Simulation summary

- Y5CSe4 (space group I4/m): DFT (PBEsol) (remark: without LO-TO splitting) highest zone-center phonon frequency 414 cm-1
- Tl3AuTi4 (space group P4/mmm): DFT (PBEsol) (remark: without LO-TO splitting) highest zone-center phonon frequency 223 cm-1
- CuNiSr2 (space group P63/mmc): MACE-MPA-0 (machine-learned potential) (remark: without LO-TO splitting) highest zone-center phonon frequency 184 cm-1
- PtEuAs2 (space group Cmcm): PET-OMat-S (machine-learned potential) (remark: without LO-TO splitting) highest zone-center phonon frequency 213 cm-1
- Mo4La2O15 (space group P21/c), (001) biaxial strain, ε∥ = +1%, ε⊥ = 0: DFT (PBEsol) (remark: without LO-TO splitting) highest zone-center phonon frequency 982 cm-1
- AlTlCs2Cl6 (space group P4/mmm): PET-OMAD-S (machine-learned potential) (remark: without LO-TO splitting) highest zone-center phonon frequency 531 cm-1
- PtCoSi2 (space group Pmc21): SevenNet-l3i5 (machine-learned potential) (remark: without LO-TO splitting) highest zone-center phonon frequency 374 cm-1
- Ti3NbAl2N2 (space group P3m1): PET-MAD-S 1.6 (machine-learned potential) (remark: without LO-TO splitting) highest zone-center phonon frequency 597 cm-1
- ordered Cd0.5Hg0.25Zn0.25Se0.25Te0.75 (space group Pmm2): r2SCAN meta-GGA (remark: without LO-TO splitting) highest zone-center phonon frequency 186 cm-1
- Sc4PtAu2Ga (space group R-3m): PET-OMat-S (machine-learned potential) (remark: without LO-TO splitting) highest zone-center phonon frequency 221 cm-1
- CoNi2Cu5 (space group C2/m): MACE-MPA-0 (machine-learned potential) (remark: without LO-TO splitting) highest zone-center phonon frequency 249 cm-1
- Mg14Si5O24 (space group Pbam): DFT (PBEsol) (remark: without LO-TO splitting) highest zone-center phonon frequency 1019 cm-1
- Ni8AuPtV2 (space group P-4m2): MACE-MPA-0 (machine-learned potential) (remark: without LO-TO splitting) highest zone-center phonon frequency 392 cm-1
- UV2 (space group Fd-3m): DFT (PBEsol) (remark: without LO-TO splitting) highest zone-center phonon frequency 347 cm-1
- TaSrSbO6 (space group P312): MACE-MPA-0 (machine-learned potential) (remark: without LO-TO splitting) highest zone-center phonon frequency 709 cm-1
- Mn3TaV2 (space group P4/mmm): MACE-MPA-0 (machine-learned potential) (remark: without LO-TO splitting) highest zone-center phonon frequency 273 cm-1